First-principles data

r2SCAN meta-GGA run on Nb2CrSi2 (space group P4/mbm) finished: mean Bader basin volume (Nb) = 14.9 Å³, mean Bader basin volume (Cr) = 12.7 Å³, mean Bader basin volume (Si) = 16.5 Å³